Computed values

formula & space group & system & theory & remark & γ_surf [J/m2] \\
\hline
Sb₄As₂Se₃ & No. 164 & (0001) facet & r²SCAN+rVV10 & - & 0.2 \\
BaPdAs₂ & No. 63 & (150) facet & r2SCAN meta-GGA & - & 0.7 \\
Ca4ZrN4 & P-1 & (011) surface & r2SCAN meta-GGA & - & 1.2 \\
Sc₂RuZn₃ & No. 166 & (112̄0) facet & r2SCAN meta-GGA & - & 1.6 \\
InSb₂S₄I & No. 12 & (101̄) facet & r2SCAN meta-GGA & - & 0.1 \\
CaYO(BO3) & Pnma & (110) surface & r²SCAN+rVV10 & - & 1.1 \\
Cs2HfF6 & P-3m1 & (10-10) surface & r²SCAN+rVV10 & - & 0.3 \\
Ba₂₄FeZr₅O₃₆ & No. 1 & (021̄) facet & r2SCAN meta-GGA & - & 0.7 \\
ordered Ga₀.₅Al₀.₅N & No. 156 & (011̄3) facet & r2SCAN meta-GGA & - & 2.7 \\
Mn₄FeGa & No. 12 & (001) facet & r2SCAN meta-GGA & - & 1.8 \\
TiW₃ & No. 225 & (210) facet & r2SCAN meta-GGA & - & 3.4 \\
SrPd₂Pt₃ & No. 191 & (112̄0) facet & DFT (PBEsol) & - & 1.7 \\
CeRu₃B₂ & No. 191 & (112̄0) facet & r2SCAN meta-GGA & - & 2.3 \\
beta-Tl₂TeO₃ & - & (102) facet & r²SCAN+rVV10 & - & 0.3 \\
BaSc₂S₄ & No. 62 & (001) facet & r2SCAN meta-GGA & - & 0.7 \\
ordered Sn₀.₂₅Ge₀.₇₅ & No. 115 & (101) facet & r2SCAN meta-GGA & - & 0.9 \\
Sc₅Se₃ & No. 62 & (010) facet & r2SCAN meta-GGA & - & 0.7 \\
AuSbTe & No. 12 & (101) facet & r²SCAN+rVV10 & - & 0.3 \\
BePbP₂ & No. 122 & (116) facet & r2SCAN meta-GGA & may be polar & 0.7 \\
Tm₃N₂ & No. 164 & (101̄1) facet & r²SCAN+D4 & - & 1.5 \\
Sc₂GeSe₄ & No. 227 & (110) facet & r²SCAN+rVV10 & - & 0.6 \\
Co₂Al & No. 123 & (103) facet & r2SCAN meta-GGA & - & 2.3 \\
Y₂Cu₂Zn & No. 71 & (011) facet & DFT (PBEsol) & - & 1.2 \\
Ca₂Pt₈P & No. 187 & (101̄0) facet & r2SCAN meta-GGA & - & 1.3 \\